DFT results

InAl$_{3}$Sb$_{2}$As$_{2}$ [P$\bar{4}$m2] by GGA-PBEsol (remark: without LO-TO splitting) => highest phonon wavenumber at q = 0 (without LO–TO splitting) 347 1/cm
rock-salt BaSe [Fm-3m], at 1 GPa by GW (G0W0@PBE) => calculated VBM–CBM gap 3.0 eV [lab value: BaSe (NaCl type, Fm-3m) at ambient pressure: band gap = 3.42 eV (single crystal, 2 K, indirect, X conduction band to Gamma valence band)]
Mo$_{2}$TaC$_{2}$N [P$\bar{3}$m1] by GGA-PBEsol => formation energy per atom -0.3 eV atom⁻¹
GaAl$_{2}$NP$_{2}$ [P3m1] by PET-OMat-S+D3(BJ) (machine-learned potential) => lowest optical phonon frequency at Γ (imaginary shown as negative) 78.91 1/cm
ZrWN [P3m1], same cell size and shape as ZrWC by WC => average DOS within approximately ±0.2 eV of the Fermi level 0.392 states/eV per atom, average Fermi velocity 5.754 10⁵ m/s
W$_{2}$Ge$_{3}$ [I4/mmm] by GGA-PBEsol => formation energy per atom 0.1 eV atom⁻¹
KAgBr$_{2}$ [P4/mmm] by GGA-PBE => mean atomic volume 31 A^3/atom
CaMg2N2 [P-3m1], -2.4% biaxial strain in the (0001) plane by PET-OMat-S+D3(BJ) (machine-learned potential) => mean atomic volume 13 A^3/atom
rock-salt hafnium monocarbide by SCAN => formation energy per atom -1.1 eV atom⁻¹ [lab value: formation enthalpy = -218.8 kJ/mol (cubic, 298 K)]
ScInN$_{2}$ [P3m1] by GGA-PBEsol => m$_{e}$* 0.20 m_e
B2 cesium bromide by GGA-PBEsol => mean atomic volume 38 A^3/atom
RbKMg2F6 [Fm-3m] by GGA-PBEsol => formation energy per atom -3.3 eV atom⁻¹